[hybrid DFT (HSE06)] bixbyite In2O3, defect pair of a H interstitial defect and an O self-interstitial, charge 0, spin 1/2, about C1 symmetry, nucleus: In with 7 O at 2.16 to 2.39 Å and 1 H at 2.43 Å, 2.18 Å from the atom with the most spin (remark: this charge is never the stable one; the isotropic part lacks core polarization): ¹¹⁵In hyperfine A-tensor eigenvalue with the smallest absolute value = -131 MHz, A(¹¹⁵In) principal value (second largest in magnitude) = -138 MHz, principal ¹¹⁵In hyperfine coupling constant of largest magnitude = -142 MHz
[hybrid DFT (HSE06)] InGaZnO4 (P2/m), Tc on Ga's site, Ga and Zn ordered in rows, charge +3, spin 1/2, about Cs symmetry, nucleus: In with 6 O at 2.11 to 2.37 Å, 3.7 Å from the atom with the most spin, mean of 2 alike (remark: the isotropic part lacks core polarization): ¹¹⁵In hyperfine A-tensor eigenvalue with the smallest absolute value = 4.95 MHz, A(¹¹⁵In) principal value (second largest in magnitude) = 5.18 MHz, principal ¹¹⁵In hyperfine coupling constant of largest magnitude = 8.09 MHz